First-principles data

Calculations on a shorted capacitor of tetragonal (P42/nmc) Hf0.5Zr0.5O2 (100) between Ir(110) electrodes (8 cation planes thick, ordered alloy, clamped to the polar phase's lattice, pseudocubic indices, fourfold axis in the plane along the polar phase's long axis, fcc Ir strained to fit the film, abrupt single-domain model, at the wider of its two interfaces) with r2SCAN+rVV10 (remark: not checked against measurements; the film reconstructed here) yield a surface density of contacts between the film's O and the electrode's Ir of 7.6 per nm², a minimum distance between O in the film and Ir in the electrode of 2.00 Å, a ⟨d⟩ of O(film)–Ir(electrode) contacts of 2.03 Å, a surface density of contacts between the film's Zr and the electrode's Ir of 7.6 per nm², a minimum distance between Zr in the film and Ir in the electrode of 2.75 Å and a ⟨d⟩ of Zr(film)–Ir(electrode) contacts of 3.13 Å.